Calculated properties

compound; symmetry; measured; method; bulk modulus [GPa]
Ga3AlP3Sb; Pmm2; -; DFT (LDA); 79
CaZnFe4O8; R3m; -; rigid-ion Morse (force field); 181
face-centered cubic Pd; -; bulk modulus = 180.8 GPa (298 K, isothermal); DFT-PBE; 173
simple cubic Sb; -; Sb (rhombohedral, R-3m): bulk modulus = 38.2 GPa; DFT (LDA); 65
Hg3SeTe2; P3m1; -; Stillinger-Weber (force field); 45
K2SnCSiO7; P21/m; -; SevenNet-0 (machine-learned potential); 45
GaB2As2Sb; P3m1; -; PET-OMAD-S (machine-learned potential); 91
BaBe3O4; P-62c; -; revPBE; 125